[DFT-r2SCAN] Pb2CdSnS4 [Pmm2], neutral Sn-on-Pb antisite (site 1 of 2), 32-atom cell: mean outward displacement of first-shell atoms from the defect site = -0.015 Å, max. displacement of host atoms = 0.192 Å
[DFT-PBEsol] Co9NbTaTi [P4mm], neutral vacancy on the cobalt sublattice (next to 8 Co and 4 Nb), periodic cell with 48 atoms: mean outward displacement of first-shell atoms from the defect site = -0.015 Å, max. displacement of host atoms = 0.078 Å
[DFT-r2SCAN] Pt4ScMgSi2 [Amm2], neutral vacancy on the silicon sublattice (6-fold site), periodic cell with 24 atoms: mean outward displacement of first-shell atoms from the defect site = 0.123 Å, max. displacement of host atoms = 0.754 Å
[DFT-PBEsol] PtCo4Fe3 [I4/mmm], neutral vacancy on the cobalt sublattice, periodic cell with 32 atoms (remark: doubtful: the result may have an error that comes from the set-up or the analysis): mean outward displacement of first-shell atoms from the defect site = -0.039 Å
[DFT-r2SCAN] Cd7Se5Te2 [I-4m2], neutral cadmium-on-tellurium antisite defect, periodic cell with 28 atoms: mean outward displacement of first-shell atoms from the defect site = 0.016 Å, max. displacement of host atoms = 0.103 Å
[DFT-r2SCAN] langasite-type Ba3Fe3Si2TaO14, neutral vacancy on the silicon sublattice, periodic cell with 46 atoms (remark: not the ground state): mean outward displacement of first-shell atoms from the defect site = 0.018 Å, max. displacement of host atoms = 1.291 Å
[DFT-r2SCAN] Sr3BeN2O [P4/mmm], neutral Be vacancy, 28-atom cell: mean outward displacement of first-shell atoms from the defect site = 0.292 Å, max. displacement of host atoms = 0.292 Å
[DFT-r2SCAN] CrWNb2C2 [P4mm], neutral niobium-on-tungsten antisite defect, periodic cell with 24 atoms: mean outward displacement of first-shell atoms from the defect site = 0.031 Å, max. displacement of host atoms = 0.033 Å
[DFT-r2SCAN] Ga2AuLa [R-3m], neutral gallium-on-gold antisite defect, periodic cell with 32 atoms: mean outward displacement of first-shell atoms from the defect site = 0.029 Å, max. displacement of host atoms = 0.034 Å
[DFT-PBEsol] Cd3Pb4S5Te2 [P1], neutral vacancy on the cadmium sublattice (site 3 of 3), periodic cell with 28 atoms: mean outward displacement of first-shell atoms from the defect site = 0.206 Å, max. displacement of host atoms = 0.281 Å
[DFT-r2SCAN] Pt5Ti5Ge3Si2 [Imm2], neutral platinum-on-silicon antisite defect, periodic cell with 30 atoms: mean outward displacement of first-shell atoms from the defect site = 0.182 Å, max. displacement of host atoms = 0.187 Å
[DFT-r2SCAN] CdAt3 [C2], neutral At vacancy (site 3 of 4), 32-atom cell: mean outward displacement of first-shell atoms from the defect site = -0.422 Å, max. displacement of host atoms = 1.079 Å